Relaxed structures from a DFT study of Li in place of Al at the 180° domain wall on (10-10) in wurtzite AlN

They can include metastable forms and reference structures, such as a clean host or a free molecule. Learned potentials proposed many of the starting structures, and made any amorphous part.

The defect with the wall at one place (Al215LiN216, charge -2), relaxed in r2SCAN+rVV10:
432
Lattice="14.9181 0 0 0 12.4148 0 -0.0006 1.5534 24.2525" pbc="T T T"
N 2.721 2.242 0.942
N 7.692 2.242 0.94
Al 9.613 2.242 0.948
N 12.665 2.243 0.94
Al 14.586 2.242 0.95
N 2.721 5.346 0.942
N 7.692 5.346 0.94
Al 9.612 5.346 0.947
N 12.665 5.346 0.938
Al 14.585 5.346 0.947
N 12.665 8.45 0.939
N 2.721 8.45 0.942
N 7.692 8.45 0.94
Al 9.613 8.45 0.948
Al 14.586 8.45 0.949
N 2.721 11.554 0.942
N 7.693 11.554 0.94
Al 9.613 11.554 0.948
N 12.665 11.554 0.94
Al 4.64 2.242 0.951
Al 4.64 5.346 0.951
Al 4.64 8.45 0.951
Al 4.64 11.554 0.951
Al 14.586 11.554 0.95
N 0.25 0.691 1.815
Al 2.138 0.69 1.81
N 5.223 0.691 1.817
Al 7.111 0.691 1.808
N 10.195 0.691 1.813
Al 12.084 0.691 1.807
N 0.251 3.795 1.812
Al 2.138 3.794 1.809
N 5.223 3.794 1.817
Al 7.111 3.794 1.807
N 10.195 3.795 1.813
Al 12.083 3.795 1.804
N 0.25 6.897 1.812
Al 2.139 6.898 1.808
N 5.223 6.898 1.817
Al 7.111 6.898 1.807
N 10.195 6.898 1.813
Al 12.083 6.898 1.804
N 0.25 10.002 1.814
Al 2.138 10.002 1.81
N 5.223 10.002 1.817
Al 7.111 10.002 1.808
N 10.195 10.002 1.813
Al 12.084 10.002 1.806
N 2.728 0.691 3.604
Al 4.623 0.69 3.617
N 7.701 0.691 3.602
Al 9.597 0.69 3.612
N 12.673 0.691 3.599
Al 14.57 0.691 3.615
N 2.729 3.795 3.603
Al 4.623 3.794 3.616
N 7.7 3.795 3.601
Al 9.596 3.795 3.611
N 12.672 3.796 3.597
Al 14.568 3.796 3.609
N 2.729 6.898 3.603
Al 4.623 6.899 3.616
N 7.7 6.898 3.601
Al 9.596 6.898 3.611
N 12.672 6.897 3.597
Al 14.568 6.897 3.609
N 2.728 10.002 3.604
Al 4.623 10.002 3.617
N 7.701 10.002 3.602
Al 9.597 10.002 3.612
N 12.673 10.001 3.599
Al 14.57 10.002 3.615
N 0.241 2.248 4.489
Al 2.14 2.242 4.506
N 5.216 2.243 4.5
Al 7.114 2.243 4.503
N 10.187 2.244 4.494
Al 12.086 2.244 4.499
N 0.241 5.346 4.494
Al 2.14 5.346 4.503
N 5.215 5.346 4.5
Al 7.113 5.346 4.502
N 10.186 5.346 4.496
Al 12.086 5.346 4.5
N 0.241 8.445 4.489
N 5.216 8.45 4.5
N 10.187 8.449 4.493
Al 12.086 8.449 4.499
Al 2.14 8.45 4.506
Al 7.114 8.45 4.503
N 0.241 11.554 4.496
Al 2.138 11.554 4.509
N 5.215 11.554 4.501
Al 7.114 11.554 4.504
N 10.189 11.554 4.494
Al 12.09 11.554 4.503
N 2.73 2.244 6.29
Al 4.625 2.24 6.302
N 7.703 2.244 6.288
Al 9.601 2.243 6.295
N 12.67 2.248 6.281
Al 14.569 2.247 6.292
N 2.729 5.347 6.29
Al 4.625 5.347 6.301
N 7.701 5.347 6.289
Al 9.599 5.347 6.296
N 12.671 5.347 6.285
Al 14.57 5.347 6.296
N 2.73 8.45 6.29
N 7.703 8.449 6.288
N 12.67 8.445 6.281
Al 14.569 8.447 6.291
Al 4.625 8.453 6.302
Al 9.601 8.45 6.295
N 2.728 11.554 6.293
Al 4.623 11.554 6.304
N 7.706 11.554 6.289
Al 9.604 11.554 6.297
N 12.674 11.554 6.285
Al 14.577 11.554 6.308
N 0.238 0.71 7.161
Al 2.13 0.69 7.204
N 5.222 0.691 7.186
Al 7.117 0.691 7.192
N 10.189 0.694 7.176
Al 12.092 0.692 7.192
N 0.241 3.799 7.179
Al 2.138 3.793 7.193
N 5.217 3.795 7.187
Al 7.114 3.794 7.191
N 10.187 3.796 7.183
Al 12.086 3.794 7.189
N 0.241 6.895 7.179
Al 2.138 6.9 7.193
N 5.217 6.898 7.187
Al 7.114 6.899 7.191
N 10.187 6.897 7.183
Al 12.086 6.899 7.189
N 0.238 9.983 7.161
Al 2.13 10.003 7.204
N 5.222 10.002 7.186
Al 7.117 10.003 7.192
N 10.189 9.999 7.176
Al 12.092 10.001 7.192
N 2.748 0.698 8.977
Al 4.631 0.688 8.992
N 7.707 0.695 8.975
Al 9.61 0.689 8.982
N 12.669 0.7 8.966
Al 14.579 0.669 8.995
N 2.73 3.796 8.978
Al 4.626 3.792 8.989
N 7.705 3.797 8.976
Al 9.604 3.793 8.986
N 12.67 3.797 8.973
Al 14.572 3.789 8.985
N 2.73 6.897 8.978
Al 4.626 6.902 8.989
N 7.705 6.896 8.976
Al 9.604 6.9 8.986
N 12.67 6.896 8.973
Al 14.572 6.905 8.985
N 2.748 9.995 8.977
Al 4.631 10.006 8.992
N 7.707 9.998 8.975
Al 9.61 10.005 8.982
N 12.669 9.994 8.966
Al 14.579 10.024 8.995
N 0.276 11.554 9.739
N 10.181 11.554 9.847
Al 2.132 2.235 9.876
N 5.226 2.245 9.876
Al 7.117 2.242 9.873
N 10.187 2.246 9.873
Al 12.089 2.236 9.874
N 0.241 2.251 9.867
N 0.238 5.347 9.865
Al 2.133 5.347 9.873
N 5.218 5.347 9.876
Al 7.111 5.347 9.872
N 10.186 5.347 9.874
Al 12.084 5.347 9.87
N 0.241 8.443 9.867
N 5.226 8.448 9.876
N 10.187 8.448 9.873
Al 2.132 8.459 9.877
Al 7.117 8.451 9.873
Al 12.089 8.458 9.874
Al 2.093 11.554 9.875
N 5.235 11.554 9.879
Al 7.132 11.554 9.881
Al 12.109 11.554 9.893
N 2.746 2.242 11.661
Al 4.622 2.234 11.678
N 7.715 2.249 11.663
Al 9.607 2.243 11.681
Al 14.568 2.223 11.686
N 12.67 2.256 11.66
N 2.736 5.347 11.664
Al 4.619 5.347 11.677
N 7.711 5.347 11.664
Al 9.6 5.347 11.677
N 12.672 5.347 11.661
Al 14.563 5.347 11.668
N 7.715 8.445 11.663
N 12.67 8.438 11.66
N 2.746 8.452 11.661
Al 4.622 8.459 11.678
Al 9.607 8.451 11.681
Al 14.568 8.471 11.686
N 2.737 11.554 11.664
Al 4.61 11.554 11.678
N 7.749 11.554 11.664
Al 9.672 11.554 11.676
N 12.534 11.554 11.658
Li 14.553 11.554 11.677
N 0.223 3.814 12.532
Al 2.137 3.785 12.523
N 5.211 3.795 12.538
Al 7.128 3.793 12.53
N 10.176 3.801 12.545
Al 12.102 3.792 12.53
N 0.223 6.879 12.532
Al 2.137 6.908 12.523
N 5.211 6.899 12.538
Al 7.128 6.901 12.53
N 10.176 6.892 12.545
Al 12.102 6.902 12.53
Al 2.08 10.011 12.522
N 5.231 10.005 12.533
Al 7.152 10.009 12.53
Al 12.139 10.022 12.527
Al 2.08 13.098 12.522
N 5.231 13.103 12.533
Al 7.152 13.099 12.53
Al 12.139 13.086 12.527
N 0.237 9.901 12.603
N 10.167 9.98 12.559
N 10.167 13.128 12.559
N 0.237 13.207 12.603
Al 0.327 3.786 14.405
N 2.252 3.792 14.409
Al 5.303 3.795 14.412
N 7.226 3.796 14.414
Al 10.282 3.794 14.417
N 12.198 3.796 14.417
Al 0.327 6.908 14.405
N 2.252 6.902 14.409
Al 5.303 6.9 14.412
N 7.226 6.898 14.414
Al 10.282 6.9 14.417
N 12.198 6.898 14.417
Al 0.33 9.998 14.406
N 2.274 10.01 14.427
Al 5.303 10.004 14.406
N 7.228 10.002 14.417
Al 10.289 10 14.414
N 12.197 9.999 14.428
Al 0.33 13.111 14.406
N 2.274 13.099 14.427
Al 5.303 13.105 14.406
N 7.228 13.107 14.417
Al 10.289 13.109 14.414
N 12.197 13.11 14.428
Al 2.832 2.235 15.265
N 4.728 2.246 15.288
Al 7.81 2.242 15.271
N 9.696 2.247 15.296
Al 12.789 2.241 15.275
N 14.67 2.254 15.316
Al 2.827 5.347 15.262
N 4.721 5.347 15.286
Al 7.809 5.347 15.271
N 9.696 5.347 15.292
Al 12.787 5.347 15.271
N 14.672 5.347 15.288
N 4.728 8.448 15.288
N 9.696 8.447 15.296
N 14.67 8.441 15.316
Al 2.832 8.459 15.265
Al 7.81 8.452 15.271
Al 12.789 8.453 15.275
Al 2.84 11.555 15.271
N 4.737 11.555 15.291
Al 7.812 11.555 15.271
N 9.697 11.555 15.292
Al 12.796 11.555 15.265
N 14.675 11.554 15.309
Al 0.354 2.245 17.083
N 2.251 2.246 17.082
Al 5.322 2.243 17.074
N 7.218 2.244 17.079
Al 10.298 2.244 17.079
N 12.19 2.246 17.085
Al 0.351 5.347 17.073
N 2.248 5.347 17.076
Al 5.321 5.347 17.074
N 7.217 5.347 17.077
Al 10.298 5.347 17.078
N 12.193 5.347 17.08
Al 0.354 8.449 17.083
N 2.251 8.449 17.082
N 12.19 8.449 17.085
Al 5.322 8.451 17.074
N 7.218 8.45 17.079
Al 10.298 8.451 17.079
Al 0.356 11.555 17.077
N 2.253 11.555 17.089
Al 5.325 11.555 17.075
N 7.221 11.555 17.08
Al 10.301 11.555 17.074
N 12.193 11.555 17.082
Al 2.834 3.796 17.963
N 4.734 3.796 17.974
Al 7.806 3.795 17.964
N 9.704 3.797 17.976
Al 12.783 3.795 17.966
N 14.681 3.799 17.982
Al 2.834 6.898 17.963
N 4.734 6.898 17.974
Al 7.806 6.899 17.964
N 9.704 6.898 17.976
Al 12.783 6.899 17.966
N 14.681 6.895 17.982
Al 2.835 10.003 17.965
N 4.736 10.002 17.975
Al 7.808 10.003 17.964
N 9.706 10.003 17.976
Al 12.784 10.004 17.964
N 14.682 10.002 17.983
Al 2.835 13.107 17.965
N 4.736 13.107 17.975
Al 7.808 13.106 17.964
N 9.706 13.107 17.976
Al 12.783 13.106 17.964
N 14.682 13.108 17.983
Al 0.35 3.797 19.766
N 2.249 3.797 19.767
Al 5.32 3.796 19.762
N 7.219 3.796 19.765
Al 10.294 3.796 19.763
N 12.193 3.796 19.767
Al 0.35 6.898 19.766
N 2.249 6.898 19.767
Al 5.32 6.899 19.762
N 7.219 6.899 19.765
Al 10.294 6.899 19.763
N 12.193 6.898 19.767
Al 0.35 10.003 19.765
N 2.249 10.002 19.769
Al 5.321 10.003 19.762
N 7.22 10.003 19.766
Al 10.295 10.003 19.762
N 12.193 10.003 19.767
Al 0.35 13.107 19.766
N 2.249 13.108 19.769
Al 5.321 13.107 19.762
N 7.22 13.107 19.766
Al 10.295 13.106 19.762
N 12.193 13.107 19.767
Al 2.839 2.244 20.652
N 4.734 2.244 20.662
Al 7.811 2.244 20.651
N 9.706 2.244 20.661
Al 12.785 2.244 20.651
N 14.68 2.245 20.665
Al 2.839 5.347 20.652
N 4.734 5.347 20.662
Al 7.81 5.347 20.651
N 9.706 5.347 20.662
Al 12.785 5.347 20.652
N 14.68 5.347 20.666
Al 2.839 8.451 20.652
N 4.734 8.451 20.662
Al 7.811 8.451 20.65
N 9.706 8.451 20.661
Al 12.785 8.451 20.65
N 14.68 8.45 20.664
Al 2.839 11.555 20.652
N 4.735 11.555 20.662
Al 7.811 11.555 20.65
N 9.706 11.555 20.661
Al 12.785 11.555 20.651
N 14.68 11.555 20.665
N 2.24 2.244 22.45
N 7.211 2.244 22.448
N 12.184 2.244 22.448
N 7.211 5.347 22.448
N 12.184 5.347 22.449
N 2.24 8.451 22.45
N 7.211 8.451 22.448
N 12.184 8.451 22.448
N 7.211 11.555 22.448
N 12.184 11.555 22.448
Al 0.351 2.244 22.459
Al 5.323 2.244 22.458
Al 10.296 2.244 22.457
Al 0.351 5.347 22.46
N 2.24 5.348 22.45
Al 5.323 5.348 22.458
Al 10.296 5.347 22.457
Al 0.351 8.451 22.459
Al 5.323 8.451 22.458
Al 10.296 8.452 22.457
Al 0.352 11.555 22.459
N 2.24 11.555 22.45
Al 5.323 11.555 22.458
Al 10.296 11.555 22.457
Al 2.822 3.796 23.318
N 4.742 3.796 23.325
Al 7.793 3.796 23.315
N 9.713 3.796 23.322
Al 12.767 3.796 23.315
N 14.687 3.796 23.324
Al 2.822 6.899 23.317
N 4.742 6.899 23.324
Al 7.793 6.9 23.315
N 9.713 6.9 23.322
Al 12.767 6.9 23.314
N 14.687 6.899 23.322
Al 2.821 10.003 23.317
N 4.742 10.003 23.324
Al 7.793 10.003 23.315
N 9.713 10.003 23.322
Al 12.767 10.003 23.315
N 14.687 10.003 23.323
Al 2.821 13.107 23.317
N 4.742 13.107 23.324
Al 7.794 13.107 23.315
N 9.713 13.107 23.322
Al 12.767 13.107 23.315
N 14.687 13.107 23.324

The defect with the wall at one place (Al215LiN216, charge -2), relaxed in r2SCAN+rVV10:
432
Lattice="14.9181 0 0 0 12.4148 0 -0.0006 1.5534 24.2525" pbc="T T T"
N 2.72 2.242 0.942
N 7.692 2.242 0.94
Al 9.612 2.242 0.948
N 12.665 2.242 0.94
Al 14.585 2.242 0.95
N 2.721 5.346 0.941
Al 4.64 5.346 0.95
N 7.691 5.346 0.94
Al 9.612 5.346 0.947
N 12.664 5.346 0.938
Al 14.585 5.346 0.947
N 12.665 8.45 0.94
N 2.72 8.45 0.942
N 7.692 8.45 0.94
Al 9.612 8.45 0.948
Al 14.585 8.45 0.949
N 2.72 11.554 0.942
N 7.692 11.554 0.941
Al 9.612 11.553 0.948
N 12.665 11.554 0.94
Al 4.64 2.242 0.951
Al 4.639 8.45 0.95
Al 4.639 11.554 0.951
Al 14.585 11.554 0.95
N 0.25 0.691 1.815
Al 2.138 0.69 1.81
N 5.223 0.691 1.817
Al 7.111 0.69 1.808
N 10.195 0.691 1.813
Al 12.084 0.691 1.807
N 0.25 3.796 1.811
Al 2.139 3.794 1.808
N 5.223 3.794 1.816
Al 7.111 3.794 1.807
N 10.194 3.795 1.812
Al 12.083 3.795 1.805
N 0.25 6.897 1.811
Al 2.139 6.898 1.808
N 5.223 6.898 1.816
Al 7.11 6.898 1.807
N 10.194 6.898 1.812
Al 12.083 6.898 1.805
N 0.25 10.002 1.814
Al 2.138 10.002 1.81
N 5.223 10.002 1.817
Al 7.111 10.002 1.808
N 10.195 10.002 1.813
Al 12.084 10.002 1.807
N 2.729 0.691 3.604
Al 4.623 0.69 3.616
N 7.702 0.691 3.602
Al 9.598 0.69 3.612
N 12.674 0.691 3.599
Al 14.571 0.691 3.615
N 2.73 3.795 3.602
Al 4.624 3.794 3.615
N 7.701 3.795 3.601
Al 9.597 3.795 3.611
N 12.673 3.796 3.597
Al 14.569 3.796 3.609
N 2.73 6.898 3.602
Al 4.624 6.899 3.615
N 7.701 6.898 3.601
Al 9.597 6.898 3.611
N 12.673 6.897 3.597
Al 14.569 6.897 3.609
N 2.729 10.002 3.604
Al 4.623 10.002 3.616
N 7.702 10.002 3.602
Al 9.598 10.002 3.612
N 12.674 10.001 3.599
Al 14.571 10.002 3.615
N 0.243 2.248 4.489
Al 2.141 2.243 4.505
N 5.217 2.243 4.499
Al 7.115 2.243 4.502
N 10.188 2.244 4.493
Al 12.088 2.244 4.499
N 0.243 5.346 4.494
Al 2.142 5.346 4.503
N 5.216 5.346 4.499
Al 7.115 5.346 4.502
N 10.188 5.346 4.496
Al 12.088 5.346 4.5
N 0.243 8.445 4.489
N 5.217 8.45 4.5
N 10.188 8.449 4.493
Al 12.088 8.449 4.499
Al 2.141 8.45 4.505
Al 7.115 8.45 4.502
N 0.242 11.554 4.496
Al 2.14 11.554 4.509
N 5.217 11.554 4.5
Al 7.115 11.554 4.504
N 10.19 11.554 4.494
Al 12.091 11.554 4.503
N 2.732 2.243 6.29
Al 4.627 2.24 6.301
N 7.705 2.244 6.288
Al 9.604 2.243 6.294
N 12.672 2.248 6.281
Al 14.572 2.247 6.291
N 2.731 5.347 6.289
Al 4.627 5.346 6.3
N 7.704 5.347 6.288
Al 9.602 5.346 6.296
N 12.674 5.347 6.285
Al 14.573 5.347 6.296
N 2.732 8.45 6.29
N 7.705 8.449 6.288
Al 9.604 8.45 6.294
N 12.672 8.445 6.281
Al 14.572 8.446 6.291
Al 4.627 8.453 6.301
N 2.73 11.554 6.293
Al 4.625 11.554 6.303
N 7.708 11.554 6.288
Al 9.607 11.554 6.296
N 12.676 11.554 6.285
Al 14.579 11.554 6.308
N 0.241 0.71 7.161
Al 2.133 0.69 7.205
N 5.224 0.691 7.185
Al 7.119 0.691 7.192
N 10.192 0.695 7.176
Al 12.095 0.692 7.193
N 0.243 3.798 7.18
Al 2.141 3.793 7.194
N 5.22 3.795 7.187
Al 7.117 3.794 7.192
N 10.19 3.796 7.183
Al 12.09 3.794 7.19
N 0.243 6.895 7.18
Al 2.141 6.9 7.194
N 5.22 6.898 7.187
Al 7.117 6.899 7.192
N 10.19 6.897 7.183
Al 12.09 6.899 7.19
N 0.241 9.983 7.161
Al 2.133 10.003 7.205
N 5.224 10.002 7.185
Al 7.119 10.003 7.192
N 10.192 9.998 7.175
Al 12.095 10.001 7.193
N 2.752 0.698 8.978
Al 4.634 0.688 8.99
N 7.711 0.696 8.974
Al 9.611 0.689 8.979
N 12.672 0.699 8.967
Al 14.582 0.669 8.994
N 2.734 3.797 8.978
Al 4.628 3.792 8.988
N 7.708 3.797 8.976
Al 9.607 3.793 8.984
N 12.674 3.797 8.974
Al 14.575 3.788 8.985
N 2.734 6.897 8.978
Al 4.628 6.901 8.988
N 7.708 6.896 8.976
Al 9.607 6.9 8.984
N 12.674 6.897 8.974
Al 14.575 6.905 8.985
N 2.752 9.996 8.978
Al 4.634 10.006 8.99
N 7.71 9.997 8.974
Al 9.611 10.004 8.979
N 12.672 9.994 8.967
Al 14.582 10.024 8.994
N 0.279 11.554 9.741
N 10.181 11.554 9.844
Al 2.14 2.235 9.882
N 5.231 2.245 9.875
Al 7.123 2.243 9.877
N 10.191 2.245 9.873
Al 12.097 2.236 9.88
N 0.247 2.25 9.868
N 0.243 5.347 9.867
Al 2.139 5.347 9.879
N 5.222 5.347 9.876
Al 7.118 5.347 9.877
N 10.19 5.347 9.873
Al 12.091 5.347 9.876
N 0.247 8.443 9.868
N 5.231 8.448 9.875
N 10.191 8.448 9.873
Al 2.14 8.459 9.882
Al 7.123 8.451 9.877
Al 12.097 8.458 9.88
Al 2.098 11.554 9.884
N 5.242 11.554 9.878
Al 7.14 11.554 9.885
Al 12.112 11.554 9.897
N 2.75 2.246 11.664
Al 4.634 2.237 11.671
N 7.71 2.249 11.666
Al 9.612 2.244 11.674
Al 14.583 2.218 11.683
N 12.671 2.253 11.665
N 2.733 5.347 11.669
Al 4.627 5.347 11.672
N 7.707 5.347 11.667
Al 9.608 5.347 11.671
N 12.67 5.347 11.665
Al 14.572 5.347 11.666
N 2.75 8.448 11.664
N 7.709 8.445 11.666
Al 9.611 8.45 11.674
N 12.671 8.44 11.665
Al 4.634 8.457 11.671
Al 14.583 8.476 11.683
N 2.744 11.554 11.668
Al 4.624 11.554 11.671
N 7.744 11.554 11.668
Al 9.682 11.554 11.67
N 12.515 11.554 11.667
Li 14.568 11.554 11.669
Al 12.108 10.021 12.547
Al 12.108 13.087 12.547
N 0.238 3.814 12.559
Al 2.127 3.785 12.55
N 5.223 3.796 12.567
Al 7.115 3.794 12.557
N 10.19 3.801 12.568
Al 12.09 3.791 12.554
N 0.238 6.879 12.559
Al 2.128 6.909 12.55
N 5.223 6.897 12.567
Al 7.115 6.9 12.557
N 10.19 6.893 12.568
Al 12.09 6.903 12.554
N 0.276 9.894 12.631
Al 2.092 10.009 12.554
N 5.24 10.004 12.565
Al 7.136 10.009 12.555
N 10.18 9.977 12.581
Al 2.093 13.099 12.554
N 5.24 13.105 12.565
Al 7.136 13.099 12.555
N 10.18 13.132 12.581
N 0.276 13.214 12.631
Al 14.576 10.002 14.335
Al 14.576 13.106 14.334
N 2.732 3.792 14.354
Al 4.618 3.792 14.359
N 7.713 3.797 14.355
Al 9.604 3.795 14.362
N 12.68 3.797 14.356
Al 14.573 3.788 14.354
N 2.732 6.901 14.354
Al 4.618 6.902 14.359
N 7.713 6.897 14.355
Al 9.604 6.899 14.362
N 12.68 6.897 14.356
Al 14.573 6.906 14.354
N 2.752 10.005 14.363
Al 4.627 10.005 14.356
N 7.716 10.001 14.361
Al 9.607 9.998 14.362
N 12.676 9.998 14.367
N 2.752 13.104 14.363
Al 4.627 13.103 14.356
N 7.716 13.108 14.361
Al 9.607 13.11 14.362
N 12.676 13.11 14.367
Al 2.134 2.233 15.21
N 5.213 2.245 15.228
Al 7.129 2.243 15.217
N 10.179 2.249 15.239
Al 12.106 2.24 15.219
N 0.226 5.347 15.232
Al 2.143 5.347 15.212
N 5.204 5.347 15.227
Al 7.124 5.347 15.216
N 10.18 5.347 15.234
Al 12.104 5.347 15.217
N 5.213 8.448 15.228
N 10.178 8.445 15.239
Al 2.134 8.461 15.21
Al 7.129 8.451 15.217
Al 12.106 8.454 15.219
N 0.228 11.554 15.242
Al 2.143 11.554 15.21
N 5.221 11.554 15.229
Al 7.135 11.554 15.219
N 10.177 11.554 15.235
Al 12.107 11.555 15.212
N 0.219 2.253 15.259
N 0.219 8.441 15.259
Al 0.331 2.245 17.111
N 2.254 2.243 17.106
Al 5.303 2.243 17.099
N 7.224 2.244 17.104
Al 10.281 2.245 17.105
N 12.197 2.246 17.11
Al 0.33 5.347 17.101
N 2.252 5.347 17.101
Al 5.302 5.347 17.1
N 7.223 5.347 17.102
Al 10.28 5.347 17.104
N 12.198 5.347 17.106
Al 0.331 8.449 17.111
Al 10.281 8.449 17.106
N 12.197 8.449 17.11
N 2.254 8.451 17.106
Al 5.303 8.451 17.099
N 7.224 8.45 17.104
Al 0.331 11.555 17.1
N 2.253 11.555 17.107
Al 5.306 11.555 17.098
N 7.227 11.555 17.107
Al 10.281 11.555 17.101
N 12.196 11.555 17.108
Al 2.832 3.794 17.957
N 4.722 3.796 17.977
Al 7.807 3.796 17.959
N 9.694 3.797 17.98
Al 12.782 3.796 17.962
N 14.668 3.8 17.988
Al 2.832 6.9 17.957
N 4.722 6.899 17.977
Al 7.807 6.899 17.959
N 9.694 6.897 17.98
Al 12.782 6.899 17.962
N 14.668 6.895 17.988
Al 2.834 10.004 17.956
N 4.724 10.003 17.977
Al 7.808 10.002 17.959
N 9.695 10.002 17.98
Al 12.782 10.004 17.959
N 14.668 10.003 17.987
Al 2.834 13.105 17.956
N 4.724 13.106 17.977
Al 7.809 13.107 17.959
N 9.695 13.107 17.98
Al 12.782 13.106 17.959
N 14.669 13.106 17.987
Al 0.349 3.797 19.772
N 2.246 3.796 19.767
Al 5.319 3.795 19.766
N 7.216 3.796 19.765
Al 10.293 3.796 19.769
N 12.189 3.796 19.769
Al 0.349 6.898 19.772
N 2.246 6.898 19.767
Al 5.319 6.899 19.766
N 7.216 6.899 19.765
Al 10.293 6.899 19.769
N 12.189 6.898 19.769
Al 0.349 10.004 19.77
N 2.246 10.003 19.767
Al 5.32 10.003 19.766
N 7.217 10.003 19.766
Al 10.294 10.003 19.767
N 12.189 10.003 19.768
Al 0.349 13.106 19.77
N 2.246 13.107 19.767
Al 5.32 13.107 19.766
N 7.217 13.107 19.766
Al 10.294 13.107 19.767
N 12.189 13.107 19.768
Al 2.834 2.244 20.649
Al 7.806 2.244 20.649
Al 7.806 5.347 20.649
Al 2.834 8.451 20.649
Al 7.806 8.451 20.649
Al 12.78 8.452 20.65
Al 2.835 11.555 20.649
Al 7.806 11.555 20.649
Al 12.78 11.555 20.65
N 4.731 2.244 20.661
N 9.703 2.244 20.662
Al 12.781 2.243 20.65
N 14.677 2.244 20.665
Al 2.835 5.347 20.65
N 4.731 5.347 20.662
N 9.702 5.347 20.663
Al 12.78 5.347 20.652
N 14.677 5.347 20.667
N 4.731 8.451 20.661
N 9.703 8.451 20.662
N 14.677 8.451 20.665
N 4.732 11.555 20.662
N 9.703 11.555 20.662
N 14.677 11.555 20.666
N 2.238 2.244 22.45
N 7.209 2.244 22.448
N 12.182 2.244 22.449
N 2.238 5.347 22.45
N 7.209 5.347 22.448
N 12.182 5.347 22.45
N 2.238 8.451 22.449
N 7.209 8.451 22.448
N 12.182 8.451 22.449
N 2.238 11.555 22.45
N 7.209 11.555 22.448
N 12.182 11.555 22.449
Al 0.35 2.244 22.46
Al 5.321 2.244 22.458
Al 10.294 2.244 22.458
Al 0.35 5.347 22.461
Al 5.321 5.348 22.458
Al 10.294 5.347 22.459
Al 0.35 8.452 22.459
Al 5.321 8.451 22.458
Al 10.294 8.451 22.458
Al 0.35 11.555 22.46
Al 5.321 11.555 22.458
Al 10.294 11.555 22.458
Al 2.82 3.796 23.317
N 4.74 3.796 23.324
Al 7.792 3.795 23.315
N 9.711 3.795 23.322
Al 12.766 3.795 23.315
N 14.686 3.795 23.324
Al 2.82 6.9 23.316
N 4.74 6.899 23.323
Al 7.791 6.899 23.314
N 9.711 6.9 23.322
Al 12.765 6.9 23.314
N 14.685 6.9 23.322
Al 2.82 10.003 23.316
N 4.74 10.003 23.323
Al 7.792 10.003 23.315
N 9.711 10.003 23.322
Al 12.766 10.003 23.315
N 14.686 10.003 23.323
Al 2.82 13.107 23.317
N 4.74 13.107 23.324
Al 7.792 13.107 23.315
N 9.711 13.107 23.322
Al 12.766 13.107 23.315
N 14.686 13.107 23.324
